formula; space group; functional; remark; result
Y3Rh8Bi; R3m; DFT-r2SCAN; metallic, and in good metals electrons carry most of the heat; "bulk/shear modulus ratio 3.00; vl 4.80 km s⁻¹; transverse elastic wave velocity vt 2.30 km s⁻¹; average acoustic velocity 2.59 km s⁻¹; ΘD 297 K; minimal lattice thermal conductivity (k_min) 0.77 W/mK"
BeRbP; Pnma, no. 62; DFT-HSE06; -; calculated band gap 2.77 eV
W₂NbTe₂Se₄; P3m1, no. 156; r²SCAN+rVV10; -; m(Nb) 0.35 Bohr magnetons
Ba2In7Ge; P-4m2; DFT-r2SCAN; -; "Re εr at 633 nm wavelength -1.9; dielectric loss factor ε″ at 633 nm wavelength 24"
NiMg₄Sr; Pmma, no. 51; DFT-r2SCAN; -; "average Bader volume of Sr 23.3 Å³; average Bader volume of Mg 17.1 Å³; average Bader volume of Ni 52.3 Å³"
double perovskite NbScSr₂O₆; P2₁/c, no. 14; r²SCAN with spin–orbit coupling; -; "spin splitting of the valence band 0.00 meV; valence-band spin-splitting coefficient α 0.00 eV Å; CB spin splitting 0.00 meV; conduction-band spin-splitting coefficient α 0.00 eV Å"
CrFr₂I₄; I4/mmm, no. 139; DFT-r2SCAN; -; avg. spin mag. moment per Cr (own + induced) 4 Bohr magnetons
AlGaAuZr; Pmmm, no. 47; DFT-r2SCAN; -; formation energy from the elements -0.58 eV atom⁻¹